First-principles data

Si, nearest-neighbor Fe_i–H_i pair, charge 0, spin 3/2, about Cs symmetry, nucleus: Si with 4 Si at 2.36 to 2.39 Å and 1 Fe at 2.88 Å, 2.88 Å from the atom with the most spin, mean of 2 alike / HSE06 / Voronoi spin population of the atom: -0.002 electrons / l = 0 projected spin population in the atom's PAW sphere: 0.003 electrons / site-projected net spin of p character (PAW sphere): -0.001 electrons / integrated d spin density inside the atomic PAW sphere: 0.002 electrons
4H-SiC, Co_Si, 4H polytype, charge -1, spin 2, on the hexagonal site of Si, about Cs symmetry, nucleus: Si with 4 C at 1.85 to 1.90 Å, 3.07 Å from the atom with the most spin, mean of 3 alike / DD-PBE0 on HSE06 geometries (remark: the ground state is unsure) / Voronoi spin population of the atom: 0.025 electrons
low quartz (SiO2), nearest-neighbor Sn_Si–V_O pair, charge +1, spin 1/2, about C1 symmetry, nucleus: Si with 4 O at 1.58 to 1.81 Å, part of the defect, 4.13 Å from the atom with the most spin / r²SCAN on HSE06 geometries (remark: this charge is never the stable one) / Voronoi spin population of the atom: 0.001 electrons
m-HfO2, nearest-neighbor F_O–V_O pair, charge 0, spin 1/2, on the O site with 4 Hf at a mean 2.20 Å and the O site with 3 Hf at a mean 2.08 Å, about C1 symmetry, nucleus: Hf with 6 O at 2.03 to 2.28 Å, 3.28 Å from the atom with the most spin / PBEsol on HSE06 geometries / Voronoi spin population of the atom: 0.081 electrons
beta-Si3N4 [P63/m], nearest-neighbor C_N–P_Si pair, charge +1, spin 1/2, on the N site with 3 Si at a mean 1.73 Å, about Cs symmetry, nucleus: Si with 4 N at 1.72 to 1.78 Å, 4.28 Å from the atom with the most spin, mean of 2 alike / HSE06 / Voronoi spin population of the atom: 0.002 electrons / site-projected net spin of p character (PAW sphere): 0.001 electrons